PBEsol ΔSCF on r2SCAN+rVV10 geometries gives a surface Ru atom (bonded to 9 Ru, and to 2 C of the adsorbate; 0.1 Å above the adsorbate-free surface's top heavy atom) beside intact adsorbed RuCpEt(CO)2 on bare Ru(0001) (coverage 0.99 per nm²) (remark: its lab check passed, but had no case like this; at best metastable, as a reacted form is lower) a Ru 3d5/2 binding energy (referenced to the Fermi level, calibrated to one measured line) of 279.69 eV and a Ru 3d5/2 core-level shift with respect to the substrate line of -0.30 eV.
PBEsol ΔSCF on r2SCAN+rVV10 geometries gives a surface Ru atom (bonded to 6 Al and 4 Ru, and to Cl and Al of the adsorbate; 0.1 Å above the adsorbate-free surface's top heavy atom; one of 2 alike) beside intact adsorbed AlCl3 on clean RuAl(110) (surface coverage 1.00 nm⁻²) (remark: its lab check passed, but had no case like this; its calibration, in a metal, may not carry over; at best metastable, as a reacted form is lower) a Ru 3d5/2 binding energy (referenced to the Fermi level, calibrated to one measured line) of 278.82 eV.